crystal; symmetry; system; theory; remark; result
Cu2SbTe; Amm2, orthorhombic; -; rev-vdW-DF2; -; E_f 0.09 eV/atom
CdPt2; P-3m1, trigonal; cell parameters taken from Pt2Ag; r²SCAN+SOC; -; "near-Fermi-level density of states (DOS, window half-width ≈ 0.2 eV) 0.500 states/eV per atom; Fermi velocity averaged over the Fermi surface 6.347 10⁵ m/s"
CuRhSe2; R-3m; -; DFT (r2SCAN); -; average volume per atom 17.1 A^3/atom
IrTaZn; Imm2, orthorhombic; -; DFT (r2SCAN); without LO-TO splitting; highest phonon wavenumber at q = 0 (without LO–TO splitting) 228 1/cm
Al4HgSSb4; R3m, rhombohedral; -; DFT (r2SCAN); -; E_f -0.31 eV/atom
AgSiY; P-6m2, hexagonal; -; OFR2; -; average volume per atom 20.1 A^3/atom
HfZr2Au; P4/mmm; -; hybrid DFT (HSE06); -; Debye temperature (elastic) 269.6 K
Ir2NiPt; I-4m2, tetragonal; -; r²SCAN+rVV10; -; calculated band gap 0.00 eV
CN5Ta5Ti; P3m1, trigonal; -; SevenNet-0 (machine-learned potential); -; "elastic stiffness constant C44 102.6 GPa; Poisson's ratio (Hill) 0.309; polycrystalline P-wave velocity 6.069 km s⁻¹; shear sound speed (polycrystalline) 3.188 km s⁻¹; Debye temperature (elastic) 478.2 K"
As2MgNa2Zn; P-4m2, tetragonal; -; DFT (PBEsol); -; average volume per atom 21.5 A^3/atom
AgNi3; Pmm2, orthorhombic; -; DFT (r2SCAN); doubtful; average volume per atom 12.3 A^3/atom
BrH6IS2; R3m, rhombohedral; -; PET-OMAD-S+D3(BJ) (machine-learned potential); -; average volume per atom 15.5 A^3/atom
inverse perovskite InNTi3; -; (001)-plane biaxial strain: +2%, cell clamped out of plane; hybrid DFT (HSE06); -; calculated band gap 0.00 eV
GeS3Sb; R3m, rhombohedral; -; SCAN+rVV10; -; calculated band gap 0.00 eV
InGa2AlSb4; R3m; -; hybrid DFT (HSE06); -; calculated band gap 0.42 eV
B2Se2ClF; Amm2; -; MGGAC; -; hole eff. mass (directional harmonic avg.) 0.929 m₀